rhombohedral Ba3As2O8(01-12) deposited on orthorhombic LaScO3(001) | r²SCAN+rVV10 with HSE06 band edges | valence offset (film less substrate): -1.20 eV | conduction offset (film less substrate): -0.77 eV
largely disordered Sc3Pt on top of HfSiO4, with 2 O/nm² at the interface | r²SCAN with HSE06 band edges (remark: a learned potential made the glass; doubtful) | hole barrier: 5.01 eV
rhombohedral Sb(0001)/orthorhombic Ca2SnO4(010) junction | r²SCAN+rVV10 | shortest distance across: 2.13 Å | interface dipole: 1.70 eV
Be/α-Ga2O3(0001) | r²SCAN | interface energy: -4.23 J/m²
Cu(111) on Mg2SiO4(100) | r²SCAN+rVV10 with HSE06 band edges | electron barrier: 3.62 eV
cubic CrN(100) deposited on hexagonal InN(11-20) | r²SCAN+rVV10 with HSE06 band edges | valence offset (film less substrate): 0.49 eV | conduction offset (film less substrate): 1.43 eV
rhombohedral MnTiO3(10-14) covered by cubic SrMg(110) | r²SCAN+rVV10 with HSE06 band edges (remark: this method failed a lab check: a barrier's change between two metals on one substrate) | electron barrier: 0.61 eV | hole barrier: 2.74 eV
Pnma GeSe(100) on Fm-3m BaO(100) | r²SCAN+rVV10 | work of separation: 0.61 J/m² | shortest distance across: 1.79 Å | interface dipole: 1.70 eV
HfB2/4H-SiC(0001) | r²SCAN with HSE06 band edges (remark: this method failed its lab check) | electron barrier: 0.96 eV | hole barrier: 2.17 eV
I41/a CaWO4(001) on I4/mcm Ba3SiO5(001) | r²SCAN+rVV10 | work of separation: 0.85 J/m² | shortest distance across: 1.87 Å | interface dipole: 2.86 eV
ML BiOI contacted by TiN(100) | r²SCAN+rVV10 with HSE06 band edges (remark: this method failed a lab check: a barrier's change between two contacts, against spectra) | hole barrier: 2.844 eV
Si0.0625Ge0.9375/MgS on GaAs(110) | HSE06 with spin–orbit coupling (remark: this method failed a lab check: barrier for electrons) | electron barrier from the first layer into the second: 0.536 eV
bilayer with MoSSe on top of WSSe | r²SCAN+rVV10 | binding energy: 17.78 meV/Å² | spacing: 3.569 Å | interface dipole: 0.024 eV
I41/amd ZrSiO4(100) on I41/a NbO2(100) | r²SCAN+rVV10 | work of separation: 1.12 J/m² | shortest distance across: 2.09 Å | interface dipole: 0.47 eV
orthorhombic Ag2SeO4(001) deposited on antiperovskite Na3OCl(100) | r²SCAN+rVV10 with HSE06 band edges | valence offset (film less substrate): -0.27 eV | conduction offset (film less substrate): -1.90 eV
Hf3Zn on top of HfO2 | r²SCAN with HSE06 band edges (remark: a learned potential made the glass; doubtful) | hole barrier: 4.316 eV
Fddd Ag2SO4(111) on P2/c LuTaO4(010) | r²SCAN+rVV10 with HSE06 band edges | valence offset (film less substrate): 1.84 eV | conduction offset (film less substrate): -0.71 eV
ZrC on c-BN(110) | r²SCAN with HSE06 band edges (remark: this method failed its lab check) | electron barrier: 3.13 eV | hole barrier: 2.65 eV
Rh(111) on NaTaO3(010) | r²SCAN+rVV10 | spacing: 2.21 Å
Nb(110) on TiO2-terminated SrTiO3(001) | r²SCAN+rVV10 with HSE06 band edges | electron barrier: 0.09 eV
hexagonal NaO(10-10) deposited on cubic RbCaF3(110) | r²SCAN+rVV10 with HSE06 band edges | valence offset (film less substrate): 3.36 eV | conduction offset (film less substrate): -1.38 eV
tetragonal HfO2(100) (distorted by relaxation)/cubic NiAl(110) junction | r²SCAN+rVV10 (remark: this method missed its lab check) | static permittivity of the film's bulk crystal along the normal: 89.9 | electronic permittivity of the film's bulk crystal along the normal: 4.92
Fm-3m CaF2(110) on Fddd Sc2S3(001) | r²SCAN+rVV10 | work of separation: 0.85 J/m² | shortest distance across: 2.14 Å | interface dipole: -2.88 eV
cubic Si(111)/orthorhombic Ta3N5(001) junction | r²SCAN+rVV10 | shortest distance across: 1.81 Å
Au on GaSb(110) | r²SCAN with HSE06 band edges (remark: this method failed a lab check: a barrier's change between two contacts on one III–V crystal; this method failed a lab check: a barrier's change between two nitrides or other such compounds on Si or Ge) | electron barrier: 0.43 eV | hole barrier: 0.10 eV; vs lab value: Au on GaSb: Schottky barrier for electrons 0.6 eV (298 K, vacuum-cleaved surface, photoresponse), Schottky barrier for holes 0.07 eV (interface Fermi level above valence band maximum)
P42/nmc HfO2(100), distorted by relaxation, on P4/mmm TiAl(101) | r²SCAN+rVV10 (remark: this method missed its lab check) | electronic permittivity of the film along the normal: 4.89
tetragonal CuInSe2(101)/rhombohedral Al2O3(01-12) junction | r²SCAN+rVV10 | work of separation: 0.46 J/m² | shortest distance across: 2.17 Å | interface dipole: 0.36 eV
triclinic In4Sn3O12(001)/orthorhombic SrH2(100) junction | r²SCAN+rVV10 | work of separation: 1.50 J/m² | shortest distance across: 1.75 Å | interface dipole: 0.41 eV
Ir3Al on top of ZrO2 | r²SCAN (remark: a learned potential made the glass; this method failed a lab check: effective work function on HfO₂) | effective work function: 4.532 eV
tetragonal BaZrN2(001) deposited on brownmillerite Ba2In2O5(100) | r²SCAN+rVV10 with HSE06 band edges | valence offset (film less substrate): 2.12 eV | conduction offset (film less substrate): 1.93 eV
largely disordered BeTa on top of HfO2, with 2 O/nm² at the interface | r²SCAN with HSE06 band edges (remark: a learned potential made the glass; doubtful) | hole barrier: 4.089 eV
Al2O3 (space group R-3c) | HSE06 | computed band gap: 8.21 eV; vs lab value: band gap 8.8 eV (α (sapphire))